Computed values

We ran HSE on Si substituting for As in SrZrAs2O8 (C2/m) (1 in 6) and found that its lattice constant a is 8.659 Å, its lattice constant b is 5.580 Å, its lattice constant c is 7.542 Å, its mean distance from the doped site to its 4 nearest neighbours is 1.631 Å and its change in volume per atom is -0.423 %.
When Mg5Zr4 (I4/mmm) is calculated with HSE, the bulk modulus is 61 GPa.